DFT results

Within r²SCAN, copper nickel oxide (CuNi3O5) (space group Cm) is found to have a bulk modulus of 83 GPa.
CaBiO2Cl (space group P21/m) was studied in r2SCAN+rVV10, where its bulk modulus equals 49 GPa.
Experiment gives AlO(OH) (phase not stated) a bulk modulus of 134 GPa. Within r²SCAN, aluminum oxyhydroxide (AlO(OH)) (space group Cm) is found to have a bulk modulus of 100 GPa.
bismuth zinc oxide (Bi2ZnO4) (space group P2_1/c) was studied in r2SCAN+rVV10, where its bulk modulus equals 53 GPa.
Within r²SCAN, scandium mercury boride (Sc2HgB3) (space group P-3m1) is found to have a bulk modulus of 131 GPa.
yttrium germanide (YGe2) (space group Cmcm) was studied in r²SCAN, where its bulk modulus equals 79 GPa.
tantalum vanadium indium carbide (TaV2In2C2) (space group P-3m1) was studied in GGA-PBEsol, where its bulk modulus equals 161 GPa.
Within r²SCAN, gallium rhenium oxide (GaReO5) (space group I-4) is found to have a bulk modulus of 30 GPa.
Y2Mg2Ni (space group I4/mmm) was studied in DFT-LDA, where its bulk modulus equals 57 GPa.
Within r2SCAN+rVV10, cesium yttrium zirconium nitride (CsY2Zr3N6) (space group P-3m1) is found to have a bulk modulus of 159 GPa.
Within r2SCAN+U, La2AlVO6 (space group C2/m) is found to have a bulk modulus of 191 GPa.
Cs3Ba7N (space group P4/mbm) was studied in GGA-PBEsol, where its bulk modulus equals 5 GPa.
cobalt titanium tantalum oxide (CoTi2Ta3O12) (space group Cmmm) was studied in r²SCAN, where its bulk modulus equals 213 GPa.
Within r²SCAN, RaGe4O9 (space group P-6c2) is found to have a bulk modulus of 117 GPa.
lanthanum copper oxide (La10Cu7O22) (space group Cmmm) was studied in r2SCAN+U+rVV10, where its bulk modulus equals 142 GPa.
Within r2SCAN+U+rVV10, Cu5CdSi8O24H4 (space group P1) is found to have a bulk modulus of 69 GPa.
Within r2SCAN+rVV10, La3NTe (space group Cmcm) is found to have a bulk modulus of 71 GPa.
NaTa4Ni20Cu4Te4 (space group I4/mmm) was studied in r2SCAN+rVV10, where its bulk modulus equals 76 GPa.
copper zinc oxide (Cu6ZnO8) (space group Fm-3m) was studied in r²SCAN, where its bulk modulus equals 152 GPa.
intermetallic Fe3Pt (space group P4/mmm) was studied in r²SCAN, where its bulk modulus equals 198 GPa.
Within GGA-PBEsol, copper zirconium nitride (Cu3Zr8N12) (space group R-3m) is found to have a bulk modulus of 175 GPa.
Within r²SCAN, V2Y2CaSi3O12 (space group I4_1/acd) is found to have a bulk modulus of 164 GPa.
Within r²SCAN, Zn11LuLa11GeSi12 (space group P-6m2) is found to have a bulk modulus of 83 GPa.
Within r²SCAN, barium gold tin selenide (BaAu2SnSe4) (space group P422) is found to have a bulk modulus of 29 GPa.